Simulation summary

## interstitial H near the interface of amorphous HfO2 on amorphous InGa3Zn2O8, 3.3 Å into the amorphous InGa3Zn2O8 from interface 2, bonded to 1 O at charge +1, bonded to 1 O at charge -1
TASK results
remark: one site in one model; includes a wider rearrangement of the stack; the H stays a proton, with its electrons on the stack's own atoms; not converged with the cell's size; a charge may be bound only by the small cell; its depth differs with its charge; the same calculation in HSE06 missed its lab check
effective U for charge state 0: -1.73 eV

## InGaZnO4 in P2/m, Al on Zn's site, Ga and Zn ordered in rows, charge +1, atom: O with 2 Ga at 1.91 Å, 1 Zn at 2.02 Å and 1 Al at 2.24 Å, 2.2 Å from the defect
r²SCAN results
ground-state partial charge on oxygen from Bader analysis: -1.34 e
Bader charge difference Δq of O (defective minus pristine crystal): -0.04 e

## aqueous oxidation of the Si-Si bond of SiH3-SiH3 (a cluster model of silicon) by peracetic acid with HF, 3 further explicit waters, etchant at 1 mol/L, its parts already together, one-step oxidation
ωB97M-V/C-PCM//B3LYP-D4 results
remark: this method missed its lab check
maximum Gibbs energy rise from the reactants or any minimum to a later transition state at 25 °C: 127.8 kJ/mol
log10 of the pseudo-first-order Eyring rate constant per bond in s⁻¹ at 25 °C and 1 mol/L preassociated etchant: -9.6

## clean (110) facet of W, reaction [C2H5O]* + HfI4 → I* + [C2H5O]HfI3 at a full inhibitor layer of ethanol (bound by EtOH → C2H5O* + ½ H2; 6.7 per nm²), less one molecule per cell,, 1.48 nm² cell, gas at 10 Pa
transition-state theory on optB88-vdW//r²SCAN+rVV10 results
remark: not checked against measurements; a lower path may exist; from a constrained structure, not a true saddle; the reference layer relaxed to a lower form; the top may be a constrained point on the way into the layer; with estimated vibrations
base-10 logarithm of the unimolecular rate constant from the adsorbed state in s⁻¹ at 250 °C: -7.6

## cubic ruthenium metal in Fm-3m, #225, intrinsic SF on (111), under 2% tensile biaxial strain in the plane
LDA on r²SCAN geometries results
remark: not checked against measurements
fault energy per unit area: -744 mJ/m²

## F⁺ fragment ion production via e⁻ + CH2FBr → CH2Br + F⁺ + 2e⁻ in the gas phase
PBE0-D3(BJ)//ωB97X-D3(BJ) results
thermochemical threshold at 0 K: 22.00 eV

## monoclinic (P21/c) ZrO2 with N on 3.12% of the anion sites and F on 3.12% of the anion sites, stress-free, Zr32O60N2F2 cell
r²SCAN results
mean strain-clamped static permittivity, electronic plus ionic: 19.9
smallest principal component of the clamped static dielectric tensor: 16.8
intermediate principal low-frequency dielectric constant at constant strain, ionic plus electronic: 21.0
greatest principal value of the static relative permittivity tensor at zero strain change: 21.9

## α-cobalt, Ru_Co defect
RPBE results
remark: this method missed its lab check
relaxation volume: 3.7 Å3
strain derivative of the formation energy under tensile biaxial strain in the (001) plane: -72 meV/%
strain derivative of the defect formation energy under uniaxial tension along [100]: -20 meV/%

## dissociation of adsorbed Mo(C6H6)(NH3) into adsorbed Mo(C6H6)(NH2) and H on Mo/N-terminated β-Mo2N(001)
r²SCAN+rVV10//rev-vdW-DF2 results
remark: this method puts whole depositions too far uphill; close to its periodic image, so may depend on the cell's size
ΔrE for separately adsorbed species: -0.60 eV

## dissociation of adsorbed HN(CH3)2 into adsorbed N(CH3)2 and H on the Al/Ni-terminated NiAl(110) surface
r²SCAN+rVV10//rev-vdW-DF2 results
remark: not checked against measurements
ΔrE for separately adsorbed species: 0.36 eV

## monoclinic (P21/c) Hf0.5Zr0.5O2 with In on 3.12% of the cation sites and Ta on 3.12% of the cation sites, stress-free, one quasi-random Hf15Zr15InTaO64 cell
HSE results
remark: not checked against measurements
one third of the trace of the optical dielectric tensor: 4.40

## ordinary In–O bond in the vicinity of the interface of amorphous HfO2 on amorphous InGaZn4O7, 0.7 Å into the amorphous InGaZn4O7 from interface 2, total charge 0, reaction: among the atoms of In-O + HF, a step that breaks Ga-F, Zn-O, Zn-O, Zn-O, O-Hf, Hf-O, Hf-O and O-H and forms Zn-F, Zn-O, Zn-O, O-Hf, O-Hf, Hf-O, Hf-O and O-H
RPBE results
remark: one path at one site in one model; a more direct path may be much lower; an end point may not be fully relaxed; may include a change elsewhere in the stack; more than one step, with one saddle converged; not checked against measurements
forward activation energy: 1.11 eV
reverse activation energy: 0.79 eV

## CrB-type nickel monoboride, r2SCAN structure, axes a < c < b
PBEsol + Boltzmann transport with a constant mean free path results
remark: not checked against measurements
Δρ⊥/ρ0 (orbital, averaged over three axes, Bλ = 100 T·nm): 0.77 %
Δρ⊥/ρ0 (orbital, averaged over three axes, Bλ = 1000 T·nm): 20 %
orbital magnetoresistance with field parallel to current (average of three axes, B times mean free path = 100 T nm): 0.69 %
orbital magnetoresistance with field parallel to current (average of three axes, B times mean free path = 1000 T nm): 13 %

## beta-Si3N4 (0001) (clean surface), Hf atom (in C9H24HfN3; bonded to 3 N, H and 2 C, and to N of the surface) of the adsorbed product of the step Hf(NEtMe)4 → Hf(NEtMe)3* + NEtMe*, coverage 0.67 per nm²
r²SCAN ΔSCF on r²SCAN+rVV10 geometries results
remark: not checked against measurements; the surface is metastable, as it has a lower form; the product may have lower forms; less sure for a transition metal in a compound
initial-state part of the Hf 4f7/2 shift (relative to Hf bonded to 4 N in gaseous Hf(NEtMe)4): 3.72 eV

## product complex of the gas-phase silylation Cu(acac)2 + SiH4 → Cu(SiH3)(acac) + Hacac, doublet; Hacac: acetylacetone (enol), acac: acetylacetonate
PBE0-D3(BJ)//ωB97X-D3(BJ) results
remark: not checked against measurements
H_rel (298 K, separated reactants as zero): 59.7 kJ/mol

## polar orthorhombic (Pca21) ZrO2 with Mg on 3.12% of the cation sites and compensating vacancies on 1.56% of the O sites, clamped to the polar phase's (001) plane at -2% biaxial strain, in its own lowest orientation, one quasi-random Zr31MgO63 cell
r²SCAN+rVV10 results
V per cation: 33.77 Å3
half the trace of the in-plane stress tensor (tensile positive): -1.3 GPa

## wurtzite AlN(0001) capacitor with short-circuited Nb(110) electrodes, 8 cation planes thick, bcc Nb strained to fit the film, abrupt single-domain model
PBEsol with a finer k-mesh on r²SCAN+rVV10 geometries results
remark: the same calculation in HSE06 missed its lab check
n-type Schottky barrier with polarisation pointing away from the interface: 1.78 eV
conduction-band offset from the electrode Fermi level (P toward the interface): 2.25 eV
hole Schottky barrier height with polarization pointing away from the interface: 2.46 eV
p-type Schottky barrier with polarisation pointing towards the interface: 1.99 eV

## the gas-phase ion-pair formation e⁻ + TiCl3(OH) → TiCl3⁺ + OH⁻ + e⁻
PBE0-D3(BJ)//ωB97X-D3(BJ) results
remark: not checked against measurements
thermochemical threshold at 0 K: 11.65 eV

## tetragonal (P42/nmc) HfO2 co-doped with 6.25 at.% Y and 6.25 at.% Nb (cation basis), clamped to the polar phase's (001) plane at 0% biaxial strain, in its own lowest orientation, one quasi-random Hf28Y2Nb2O64 cell
GGA-PBEsol results
remark: not checked against measurements; the tetragonal cell is distorted, and is tetragonal only on average
one third of the trace of the optical dielectric tensor: 5.18

## cubic gallium(III) arsenide in F-43m, #216, coherent twin interface on the (111) plane, a rotation twin, with 10×10²⁰ free electrons per cm³
HSE06 on r²SCAN geometries results
remark: not checked against measurements; the cell has little or no gap
fault energy per unit area: 14.2 mJ/m²

## clean (111) facet of Cu, tetrakis(dimethylamido)hafnium adsorbed on a full inhibitor layer of pyridine (bound by pyridine → C5H4N* + ½ H2; 4.7 per nm²), less one molecule per cell,, 1.48 nm² cell
optB88-vdW//r²SCAN+rVV10 results
remark: not checked against measurements
molecular ΔE_ads (negative for binding): -1.17 eV

## anatase TiO2 with 1 Ga for Ti and 1 Cl for O in 8 formula units, lowest arrangement found, stress-free, space group P1, the ideal anatase cell's axes a ≤ b
GGA-PBEsol results
remark: not checked against measurements
a-axis lattice constant: 3.685 Å
unit cell parameter b: 4.294 Å
c-axis length: 9.361 Å
cell volume divided by the number of formula units: 37.02 Å3
maximum deviation of the cell angles from 90°: 0.4 degrees

## BHOC(CF3)(CHC(CF3)(O)) surface species on Ir(211)
optB88-vdW//rev-vdW-DF2 results
remark: the same calculation in rev-vdW-DF2 missed its lab check
E_form relative to BH3, H2O, CH4, HF and H2 gases: 5.24 eV

## the reaction Al(N(CH3)2)I2* → AlI2* + N(CH3)2* on Al-terminated Al3Ti(110)
rev-vdW-DF2 results
Al-N separation at the saddle point for the dissociating bond: 3.16 Å
TS imaginary mode frequency with a frozen slab (absolute value): 114 1/cm
q_ads(TS), net Bader charge: -1.43 e
ZPE(TS) − ZPE(reactant state): -0.05 eV

## gas-phase dissociation Hdmae → dmae + H, parent molecule: 2-dimethylaminoethanol, dmae: 2-dimethylaminoethoxyl radical
B2GP-PLYP-D3(BJ)//ωB97X-D3(BJ) results
remark: not checked against measurements
bond dissociation energy at 0 K: 4.43 eV

## Se adatom on free-standing monolayer 2H-MoS2
r²SCAN+rVV10 results
remark: such values missed their lab check
E(0/1+) - E_VBM: -0.31 eV
E_CBM - E(0/1+): 2.08 eV
(+1/0) charge transition level relative to the vacuum level: -6.47 eV

## isolated neutral Y–Cs atom pair, lowest electronic state found, relative to the separate atoms
scalar-relativistic PBE0 results
remark: not checked against measurements
E_int at R = 2.4 Å: 1.936 eV
E_int at R = 2.6 Å: 0.806 eV
E_int at R = 2.8 Å: 0.221 eV
E_int at R = 3 Å: -0.100 eV
E_int at R = 3.25 Å: -0.298 eV

## reaction Ti(NH2)CpCl2* → TiCp(NH)Cl2* + H* on N/Ti-terminated TiN(100)
r²SCAN+rVV10//rev-vdW-DF2 results
remark: this method puts whole depositions too far uphill
ΔrE for separately adsorbed species: 0.89 eV

## Ge(100)-(2×1) slab fully Cl-capped at the dimers, one Cl per dimer atom, etch step (*Ge)GeCl3 + *Ge-Cl → *Ge-*Ge + GeCl4(g), where the two that stay were already bonded before the step (GeCl4 leaving, with a neighbour's Cl; once the site has reacted with 2 HCl), 1.28 nm² cell
RPBE//r²SCAN+rVV10 results
remark: r2SCAN+rVV10 missed its lab check on barriers; includes the strain of a crowded layer
kinetic barrier: 0.38 eV
barrier for the reverse step, starting from the adsorbed products: 0.68 eV

## Cl in fcc Rh (at the Σ5 (001) twist GB), substituting for Rh, 1.38 solute atoms per nm²
LAK + Landauer transport results
remark: the same calculation in r2SCAN missed its lab check on pure metals' clean boundaries; may not be converged
solute-induced increase in specific grain boundary resistance: 0.056 fΩ m²
area-specific resistance: 0.431 fΩ m²
mean reflection coefficient for electrons: 50.9 %
ballistic Landauer conductance per unit area: 1.179 ×10¹⁵ S/m²

## gaseous C2F5⁺, singlet, cation of: pentafluoroethyl radical
ωB97X-D3(BJ) results
vibrational zero-point energy: 0.716 eV
smallest harmonic wavenumber: 34 1/cm
ω_max (harmonic): 1641 1/cm

## zinc and tungsten co-doped AlN, hexagonal BN-like polymorph with planarity enforced, 25% and 8.33% of cation sites respectively, stress-free, one quasi-random Al32Zn12W4N48 cell
HSE06 on r²SCAN+rVV10 geometries results
remark: this method missed its lab check; a structure wasn't relaxed in its final electronic state; an electronic state is unsure; a structure has almost no gap, so the k-mesh may be too coarse
computed band gap (counting any defect levels): 0.00 eV